Calculated properties

palladium aluminum lead bromide (Pd3AlPb2Br2) (Imm2, orthorhombic), using the Pd3AlPb2I2 cell parameters by r2SCAN+rVV10 (remark: doubtful: the k-mesh, or the interpolation on it, may be too coarse) → DOS within ~0.2 eV of E_F 0.314 states/eV per atom
beta-tin Si (I41/amd) by PBE → DOS within ~0.2 eV of E_F 0.356 states/eV per atom, avg. Fermi velocity v_F 12.66 10⁵ m/s
hcp Nb by r2SCAN → DOS within ~0.2 eV of E_F 1.334 states/eV per atom, avg. Fermi velocity v_F 4.767 10⁵ m/s
sodium zinc niobium oxide (Na2ZnNbO4) (P-6m2, hexagonal) by PW91 → DOS within ~0.2 eV of E_F 0.123 states/eV per atom
eta-Cu2In (P63/mmc, hexagonal) by PBEsol → DOS within ~0.2 eV of E_F 0.183 states/eV per atom
gamma′-TaCo3 by PBE → DOS within ~0.2 eV of E_F 0.920 states/eV per atom, avg. Fermi velocity v_F 2.619 10⁵ m/s
Ag-In-Bi compound AgInBi (Imm2, orthorhombic), ε_[010] = +1%, uniaxial by PBE → DOS within ~0.2 eV of E_F 0.430 states/eV per atom, avg. Fermi velocity v_F 9.420 10⁵ m/s
1T-NbTe2 (P-3m1) by LDA → DOS within ~0.2 eV of E_F 0.659 states/eV per atom
Ni-Ag-Ga compound Ni3Ag3Ga2 (Pmmm, orthorhombic) by RPBE → DOS within ~0.2 eV of E_F 0.438 states/eV per atom
titanium aluminum carbide (Ti5Al2C3) (R-3m, rhombohedral) by PBE → DOS within ~0.2 eV of E_F 0.319 states/eV per atom
scandium chloride (ScCl) (R-3m, rhombohedral), using the YCl cell parameters by LDA → DOS within ~0.2 eV of E_F 1.702 states/eV per atom, avg. Fermi velocity v_F 1.047 10⁵ m/s
MgAl2 (Fd-3m), +0.75% biaxial strain in the (001) plane by PBEsol → DOS within ~0.2 eV of E_F 0.349 states/eV per atom, strain energy 0.426 meV per atom, mean in-plane stress (negative in compression) 0.657 GPa
niobium carbide (NbC) (P63/mmc, hexagonal) by PBE → DOS within ~0.2 eV of E_F 0.474 states/eV per atom
ruthenium nickel germanide (RuNiGe4) (R-3m, rhombohedral), biaxial ε_∥ = +2%, (10-10) plane by SCAN → DOS within ~0.2 eV of E_F 0.468 states/eV per atom
211 MAX phase Nb2AlC, under an applied pressure of 3 GPa by RPBE → DOS within ~0.2 eV of E_F 0.392 states/eV per atom
TaWS2Se2 (P3m1, trigonal), +1.5% biaxial (0001) strain at constant perpendicular cell length by r2SCAN (remark: doubtful: the average over energy may be far from the value at the Fermi level itself, and can even change the other way) → DOS within ~0.2 eV of E_F 0.428 states/eV per atom